Computed values

| formula | symmetry | case | theory | remark | γ_surf [J/m2] |
|---|---|---|---|---|---|
| PtNiGe2 (010) | Pmc21, No. 26 | film thickness 11.9 Å | DFT-PBEsol | - | 1.90 |
| HfSiC2 | R3m | (11-20) surface, 9.9 Å film | DFT (r2SCAN) | doubtful: it includes the strain energy of another functional's geometry | 1.55 |